Crystal  Symmetry  Case  Functional  Remark  Result
theta-aluminum(III) oxide  -  defect pair of silicon replacing aluminum and silicon replacing aluminum, charge -1, spin 1/2, on the Al site with 4 O at a mean 1.77 Å and the Al site with 6 O at a mean 1.93 Å, about Cs symmetry, nucleus: O with 4 Al at 1.82 to 2.00 Å, 3.71 Å from the atom with the most spin, mean of 2 alike  DD-PBE0 on HSE06 geometries  this charge is never the stable one  isotropic part of the ¹⁷O hyperfine tensor -31.9 MHz; ¹⁷O anisotropic HFCC A_aniso (A∥ = A_iso + 2A_aniso) -3.36 MHz; ¹⁷O NQCC -1.01 MHz; spin density integrated over the atom's Voronoi cell 0.032 electrons
monoclinic ZrO2  P21/c  Al on Zr's site next to Ta on Zr's site, charge -1, spin 1/2, about C1 symmetry, nucleus: O with 1 Ta at 2.02 Å and 2 Zr at 2.08 to 2.11 Å, 2.02 Å from the atom with the most spin  DD-PBE0 on HSE06 geometries  -  isotropic part of the ¹⁷O hyperfine tensor 3.88 MHz; ¹⁷O anisotropic HFCC A_aniso (A∥ = A_iso + 2A_aniso) -4.03 MHz; ¹⁷O NQCC 2.47 MHz; spin density integrated over the atom's Voronoi cell 0.046 electrons
hexagonal lanthanum sesquioxide  -  defect pair of aluminum replacing lanthanum and aluminum replacing lanthanum, charge +1, spin 1/2, about C1 symmetry, nucleus: O with 4 La at 2.37 to 2.48 Å, 2.96 Å from the atom with the most spin  HSE06  -  isotropic part of the ¹⁷O hyperfine tensor -3.06 MHz; ¹⁷O anisotropic HFCC A_aniso (A∥ = A_iso + 2A_aniso) -4.23 MHz; ¹⁷O NQCC -0.65 MHz; EFG asymmetry parameter η 0.30; spin density integrated over the atom's Voronoi cell 0.022 electrons; s-projected spin magnetization within the atom's PAW sphere 0.001 electrons
HfSiO4  I41/amd  Cu on Hf's site, charge +1, spin 2, about C1 symmetry, nucleus: O with 1 Si at 1.63 Å, 1 Cu at 1.97 Å and 1 Hf at 2.28 Å, 1.97 Å from the atom with the most spin  HSE06  a lower, rearranged state exists  isotropic part of the ¹⁷O hyperfine tensor -17.6 MHz; ¹⁷O anisotropic HFCC A_aniso (A∥ = A_iso + 2A_aniso) -5.22 MHz; spin density integrated over the atom's Voronoi cell 0.127 electrons; s-projected spin magnetization within the atom's PAW sphere 0.009 electrons; p-projected spin magnetization within the atom's PAW sphere 0.111 electrons
polar orthorhombic hafnium(IV) oxide  Pca2_1  defect pair of aluminum replacing hafnium and nitrogen replacing oxygen, charge -1, spin 1/2, on the O site with 3 Hf at a mean 2.10 Å, about C1 symmetry, nucleus: O with 3 Hf at 2.04 to 2.14 Å, 2.88 Å from the atom with the most spin  r2SCAN on HSE06 geometries  the electron may be partly the host's own; in a test radical the isotropic part was over 25% off the all-electron value  isotropic part of the ¹⁷O hyperfine tensor -8.67 MHz; ¹⁷O anisotropic HFCC A_aniso (A∥ = A_iso + 2A_aniso) -3.49 MHz
α-quartz SiO2  P3221  Re on Si's site, charge 0, spin 1/2, about C2 symmetry, nucleus: O with 1 Si at 1.62 Å and 1 Re at 1.89 Å, 1.89 Å from the atom with the most spin, mean of 2 alike  r2SCAN on HSE06 geometries  in a test radical the isotropic part was over 25% off the all-electron value  isotropic part of the ¹⁷O hyperfine tensor -7.18 MHz; ¹⁷O anisotropic HFCC A_aniso (A∥ = A_iso + 2A_aniso) -12.0 MHz
hafnium zirconate  Pc  defect pair of carbon replacing oxygen and yttrium replacing hafnium, polar orthorhombic phase, Hf and Zr in alternate (001) planes, charge 0, spin 1/2, on the O site with 2 Hf and 2 Zr at a mean 2.19 Å, about C1 symmetry, nucleus: O with 2 Zr at 1.99 to 2.15 Å and 1 Y at 2.25 Å, 2.62 Å from the atom with the most spin  HSE06  this charge is never the stable one  isotropic part of the ¹⁷O hyperfine tensor -17.3 MHz; ¹⁷O anisotropic HFCC A_aniso (A∥ = A_iso + 2A_aniso) -5.23 MHz; spin density integrated over the atom's Voronoi cell 0.036 electrons; s-projected spin magnetization within the atom's PAW sphere 0.002 electrons; p-projected spin magnetization within the atom's PAW sphere 0.024 electrons
monoclinic gallium sesquioxide  -  defect pair of iron replacing gallium and indium replacing gallium, charge 0, spin 5/2, on the Ga site with 6 O at a mean 2.00 Å and the Ga site with 6 O at a mean 2.00 Å, about C1 symmetry, nucleus: O with 2 Ga at 1.83 to 1.94 Å and 1 Fe at 1.95 Å, 1.95 Å from the atom with the most spin  DD-PBE0 on HSE06 geometries  -  isotropic part of the ¹⁷O hyperfine tensor -13.6 MHz; ¹⁷O anisotropic HFCC A_aniso (A∥ = A_iso + 2A_aniso) -2.61 MHz; ¹⁷O NQCC 4.21 MHz; spin density integrated over the atom's Voronoi cell 0.137 electrons